Compound & Space group & Functional & Remark & Result \\
\hline
MgCN₂ & R3̄m, #166 & diffusion Monte Carlo on cohesion (with LDA's fixed nodes) & - & cohesive energy by diffusion Monte Carlo 5.43 eV per atom \\
V₄SiTe₄Se₄ & F4̄3m, #216 & r2SCAN meta-GGA & - & lead of the best altermagnetic order over the best other -21.4 meV per magnetic atom \\
ordered Ge₀.₁₂₅Si₀.₈₇₅(310) slab & P4̄3m, #215 & r2SCAN meta-GGA & - & surface energy 1.51 J/m² \\
Mn₃CoSi₄ & R3, #146 & r2SCAN+DMFT at 600 K with a fixed double counting & - & magnetic ions' share of the states at the poorer edge of the gap by DMFT, taken as 0 if there is no gap or a wide band sets it 0.00 % \\
Mn₃Pd₁₂Cd & P4/mmm, #123 & r2SCAN meta-GGA & the magnetic order is undecided & largest atomic moment 4.19 μB; magnetisation 0.00 T; size of the spin polarisation at Fermi level 0.00 %; lead of parallel spins over the best other order -5 meV per magnetic atom \\
ErPSe₄ & P1̄, #2 & r2SCAN meta-GGA & - & bulk modulus 14 GPa \\
TmCoSi2 & Cmcm & r2SCAN meta-GGA & - & bulk modulus 139 GPa \\
NdScO₃ & Pnma, #62 & r2SCAN meta-GGA & - & formation energy -3.79 eV per atom \\
CaBe₂N₂(103) slab & I4/mcm, #140 & r2SCAN meta-GGA & - & surface energy 1.28 J/m² \\
Cu(C₄H₄N₂)(NO₃)₂·2H₂O & C2/c, #15 & the RPA on the spins' coupling (on r2SCAN+U's orbitals) & too small to rank the orders & lead of parallel spins by the RPA -2 meV per magnetic atom \\
Ag₂PO₃F & C2/c, #15 & HSE06 hybrid DFT & - & computed least direct gap 2.70 eV \\
Ti2Be3Ga & R-3m & r2SCAN meta-GGA & - & shear modulus 120 GPa; Young's modulus 276 GPa \\